Computed values

1. Al–Ti co-doped polar o-phase HfO2 (Pca2_1) with Al on 12.5% and Ti on 6.25% of cation sites, compensated by vacancies on 3.12% of O sites, stress-free, one quasi-random Hf26Al4Ti2O62 cell: r2SCAN+rVV10 (remark: the polar phase is strongly distorted) Bader charge of Al (average) 2.59 e, Bader charge of Hf (average) 2.72 e, Bader charge of Ti (average) 2.34 e, Bader charge of O (average) -1.38 e
2. reaction TiH3(g) + e⁻ → TiH2⁺(g, rearranged) + H⁻(g) + e⁻: ωB97M-V//ωB97X-D3(BJ) (remark: not checked against measurements; unsure, as CCSD(T) disagrees) thermodynamic threshold energy at 0 K 8.66 eV
3. m-zirconium(IV) oxide, F–vacancy defect pair (FO–VO), charge 0, spin 1/2, on the O site with 4 Zr at a mean 2.21 Å and the O site with 3 Zr at a mean 2.09 Å, about C1 symmetry, nucleus: Zr with 6 O at 2.04 to 2.31 Å, 3.33 Å from the atom with the most spin: DD-PBE0 on HSE06 geometries (remark: hardly checked against measurements for such a metal; the orbital term is left out, and may be large; the isotropic part lacks core polarization) ⁹¹Zr anisotropic hyperfine coupling constant b (A∥ = a + 2b) 3.00 MHz
4. (101) surface of α-cristobalite SiO2 with 4.9 Q³ silanols/nm², band of the antisymmetric C-H stretch of CH3 bonded to C (2 modes per cell) at the reacting site after the step O-H* + Ru(EtCp)(dmpd) → O-Ru(EtCp)* + Hdmpd (dmpd = 2,4-dimethylpentadienyl), 1.6 nm² cell: rev-vdW-DF2 (remark: not checked against measurements; the product may have lower forms) IIR per cell (E ⊥ surface) 3.0 km/mol